Calculated properties

Compound & System & Method & Remark & Result \\
\hline
free pair of neutral chlorine and krypton atoms & lowest-energy state found, ratio of the interatomic potential to the unscreened nuclear repulsion & scalar-relativistic r²SCAN & not checked against measurements & Coulomb screening factor for atoms 0.2 Å apart 0.256; Coulomb screening factor for atoms 0.25 Å apart 0.196; Coulomb screening factor for atoms 0.3 Å apart 0.153; Coulomb screening factor for atoms 0.35 Å apart 0.123; Coulomb screening factor for atoms 0.4 Å apart 0.101; Coulomb screening factor for atoms 0.45 Å apart 0.0839 \\
free pair of neutral argon and arsenic atoms & lowest-energy state found, ratio of the interatomic potential to the unscreened nuclear repulsion & scalar-relativistic r²SCAN & not checked against measurements & Coulomb screening factor for atoms 0.5 Å apart 0.0675; Coulomb screening factor for atoms 0.6 Å apart 0.0443; Coulomb screening factor for atoms 0.7 Å apart 0.0309; Coulomb screening factor for atoms 0.8 Å apart 0.0227; Coulomb screening factor for atoms 0.9 Å apart 0.0170; Coulomb screening factor for atoms 1 Å apart 0.0127 \\
free pair of neutral rubidium and molybdenum atoms & lowest-energy state found, ratio of the interatomic potential to the unscreened nuclear repulsion & scalar-relativistic r²SCAN & not checked against measurements; the basis may hold a barely bound electron too tightly & Coulomb screening factor for atoms 0.35 Å apart 0.101 \\
homonuclear pair of neutral ruthenium atoms in isolation & lowest-energy state found, ratio of the interatomic potential to the unscreened nuclear repulsion & scalar-relativistic r²SCAN & not checked against measurements & Coulomb screening factor for atoms 0.3 Å apart 0.122; Coulomb screening factor for atoms 0.35 Å apart 0.0979; Coulomb screening factor for atoms 0.4 Å apart 0.0774; Coulomb screening factor for atoms 0.45 Å apart 0.0615; Coulomb screening factor for atoms 0.5 Å apart 0.0499; Coulomb screening factor for atoms 0.6 Å apart 0.0341 \\
an isolated pair of neutral Al and Hg atoms & lowest electronic state found, the interaction energy over the bare nuclei's repulsion & scalar-relativistic r²SCAN & not checked against measurements & Coulomb screening factor for atoms 0.25 Å apart 0.163; Coulomb screening factor for atoms 0.3 Å apart 0.125; Coulomb screening factor for atoms 0.35 Å apart 0.0987; Coulomb screening factor for atoms 0.4 Å apart 0.0788; Coulomb screening factor for atoms 0.45 Å apart 0.0633; Coulomb screening factor for atoms 0.5 Å apart 0.0511 \\
free pair of neutral silicon and cadmium atoms & lowest-energy state found, ratio of the interatomic potential to the unscreened nuclear repulsion & scalar-relativistic r²SCAN & not checked against measurements & Coulomb screening factor for atoms 0.5 Å apart 0.0648; Coulomb screening factor for atoms 0.6 Å apart 0.0448; Coulomb screening factor for atoms 0.7 Å apart 0.0323; Coulomb screening factor for atoms 0.8 Å apart 0.0232; Coulomb screening factor for atoms 0.9 Å apart 0.0160; Coulomb screening factor for atoms 1 Å apart 0.0111 \\
free pair of neutral boron and yttrium atoms & lowest-energy state found, ratio of the interatomic potential to the unscreened nuclear repulsion & scalar-relativistic r²SCAN & not checked against measurements & Coulomb screening factor for atoms 0.4 Å apart 0.119; Coulomb screening factor for atoms 0.45 Å apart 0.0974; Coulomb screening factor for atoms 0.5 Å apart 0.0804; Coulomb screening factor for atoms 0.6 Å apart 0.0565; Coulomb screening factor for atoms 0.7 Å apart 0.0406; Coulomb screening factor for atoms 0.8 Å apart 0.0288 \\
an isolated pair of neutral Ar and Sn atoms & lowest electronic state found, the interaction energy over the bare nuclei's repulsion & scalar-relativistic r²SCAN & not checked against measurements & Coulomb screening factor for atoms 0.25 Å apart 0.181; Coulomb screening factor for atoms 0.3 Å apart 0.145; Coulomb screening factor for atoms 0.35 Å apart 0.115; Coulomb screening factor for atoms 0.4 Å apart 0.0921; Coulomb screening factor for atoms 0.45 Å apart 0.0753; Coulomb screening factor for atoms 0.5 Å apart 0.0625 \\
free pair of neutral oxygen and zirconium atoms & lowest-energy state found, ratio of the interatomic potential to the unscreened nuclear repulsion & scalar-relativistic r²SCAN & not checked against measurements & Coulomb screening factor for atoms 0.15 Å apart 0.343; Coulomb screening factor for atoms 0.2 Å apart 0.269; Coulomb screening factor for atoms 0.25 Å apart 0.213; Coulomb screening factor for atoms 0.3 Å apart 0.168; Coulomb screening factor for atoms 0.35 Å apart 0.133; Coulomb screening factor for atoms 0.4 Å apart 0.107 \\
free pair of neutral sulfur and bismuth atoms & lowest-energy state found, ratio of the interatomic potential to the unscreened nuclear repulsion & scalar-relativistic r²SCAN & not checked against measurements & Coulomb screening factor for atoms 0.7 Å apart 0.0242; Coulomb screening factor for atoms 0.8 Å apart 0.0169; Coulomb screening factor for atoms 0.9 Å apart 0.0120 \\
free pair of neutral scandium and bismuth atoms & lowest-energy state found, ratio of the interatomic potential to the unscreened nuclear repulsion & scalar-relativistic r²SCAN & not checked against measurements; lacks spin-orbit coupling, which matters here & Coulomb screening factor for atoms 1.1 Å apart 0.00596; Coulomb screening factor for atoms 1.2 Å apart 0.00444; Coulomb screening factor for atoms 1.3 Å apart 0.00329; Coulomb screening factor for atoms 1.4 Å apart 0.00240; Coulomb screening factor for atoms 1.5 Å apart 0.00174; Coulomb screening factor for atoms 1.6 Å apart 0.00125 \\
free pair of neutral nitrogen and palladium atoms & lowest-energy state found, ratio of the interatomic potential to the unscreened nuclear repulsion & scalar-relativistic r²SCAN & not checked against measurements & Coulomb screening factor for atoms 0.45 Å apart 0.0862; Coulomb screening factor for atoms 0.5 Å apart 0.0712; Coulomb screening factor for atoms 0.6 Å apart 0.0469; Coulomb screening factor for atoms 0.7 Å apart 0.0299; Coulomb screening factor for atoms 0.8 Å apart 0.0190; Coulomb screening factor for atoms 0.9 Å apart 0.0122 \\
an isolated pair of neutral C and Tc atoms & lowest electronic state found, the interaction energy over the bare nuclei's repulsion & scalar-relativistic r²SCAN & not checked against measurements & Coulomb screening factor for atoms 0.15 Å apart 0.345; Coulomb screening factor for atoms 0.2 Å apart 0.270; Coulomb screening factor for atoms 0.25 Å apart 0.216; Coulomb screening factor for atoms 0.3 Å apart 0.171; Coulomb screening factor for atoms 0.35 Å apart 0.136; Coulomb screening factor for atoms 0.4 Å apart 0.109 \\
an isolated pair of neutral P and Pd atoms & lowest electronic state found, the interaction energy over the bare nuclei's repulsion & scalar-relativistic r²SCAN & not checked against measurements & Coulomb screening factor for atoms 0.6 Å apart 0.0439; Coulomb screening factor for atoms 0.7 Å apart 0.0312; Coulomb screening factor for atoms 0.8 Å apart 0.0222; Coulomb screening factor for atoms 0.9 Å apart 0.0150; Coulomb screening factor for atoms 1 Å apart 0.00997; Coulomb screening factor for atoms 1.1 Å apart 0.00658 \\
free pair of neutral fluorine and iron atoms & lowest-energy state found, ratio of the interatomic potential to the unscreened nuclear repulsion & scalar-relativistic r²SCAN & not checked against measurements & Coulomb screening factor for atoms 0.9 Å apart 0.0128; Coulomb screening factor for atoms 1 Å apart 0.00824; Coulomb screening factor for atoms 1.1 Å apart 0.00468; Coulomb screening factor for atoms 1.2 Å apart 0.00205; Coulomb screening factor for atoms 1.3 Å apart 0.000261; Coulomb screening factor for atoms 1.4 Å apart -0.000926 \\
free pair of neutral arsenic and selenium atoms & lowest-energy state found, ratio of the interatomic potential to the unscreened nuclear repulsion & scalar-relativistic r²SCAN & not checked against measurements & Coulomb screening factor for atoms 1.2 Å apart 0.00380; Coulomb screening factor for atoms 1.3 Å apart 0.00259; Coulomb screening factor for atoms 1.4 Å apart 0.00167; Coulomb screening factor for atoms 1.5 Å apart 0.000983; Coulomb screening factor for atoms 1.6 Å apart 0.000480; Coulomb screening factor for atoms 1.8 Å apart -0.000132 \\